Calculations on a free-standing 2D crystal of In2GaSe2S with SCAN (remark: doubtful) yield an E_vac − E_VBM of 6.2 eV.

Calculations on the (11-20) trigonal GeSi3 surface in P3m1 (H-capped slab of thickness 5.8 Å) with HSE06@PBE yield an E_vac − E_VBM of 5.6 eV.

With PBE+D3(BJ), we obtain for the (001) CaO surface (14.3 Å thick film) an E_vac − E_VBM of 3.6 eV.

With HSE, we obtain for a free-standing 2D crystal of Sn2Ge2H (H → Br in the outermost H layer) an E_vac − E_VBM of 5.7 eV.

In the lab, MgO (Fm-3m) shows an ionisation energy of 6.7 eV (MIES). Calculations on the (110) MgO surface (14.9 Å thick film) with r²SCAN yield an E_vac − E_VBM of 4.8 eV.

Calculations on a free-standing 2D crystal of Pt3SSe5 with HSEsol (remark: doubtful) yield an E_vac − E_VBM of 6.5 eV.

Calculations on a free-standing 2D crystal of monoclinic MoTeSe in C2/m (2L) with DFT-LDA yield an E_vac − E_VBM of 5.0 eV.

With HSE, we obtain for the (11-20) trigonal ZrSiC2 surface in P3m1 (8.2 Å thick film) (remark: doubtful: the cells may differ in a second way, such as a distortion that only some of them made, so their differences needn't come from the stated change) an E_vac − E_VBM of 3.8 eV.